Simulation summary

[MS2] orthorhombic ordered Mg0.25Cd0.25Zn0.5O (Amm2), biaxially strained by -1.2% in the (001) plane: directionally averaged hole effective mass (harmonic mean) = 0.509 m₀
[MS2] cubic MnTiLa2O6 (Fm-3m) (remark: doubtful: it includes the strain energy of another functional's geometry): formation enthalpy = -3.14 eV per atom
[GFN1-xTB (tight binding)] orthorhombic AlB3N2P2 (Imm2) (remark: doubtful: it relaxed to a cell whose proportions differ from the given one's by over 8%): directionally averaged hole effective mass (harmonic mean) = 0.533 m₀
[GGA-PBEsol] ZrTiSiGe (Pm): formation enthalpy = -0.83 eV per atom
[rigid-ion Morse (force field)] tetragonal ZrO2 (P42/nmc), biaxially strained by -2.4% in the (001) plane (remark: doubtful): E_strained − E_unstrained = 31.27 meV per atom, mean in-plane stress (negative in compression) = -19.75 GPa
[GGA-PBEsol] PdPtP (P-62m): formation enthalpy = -0.40 eV per atom
[PBE+D3(BJ)] trigonal ordered PtS0.5SeTe0.5 (P3m1): density of states N(E) averaged over approximately EF ± 0.2 eV = 0.538 states/eV per atom
[r²SCAN] orthorhombic PdPtFe2 (Pmm2): calculated Eg = 0.00 eV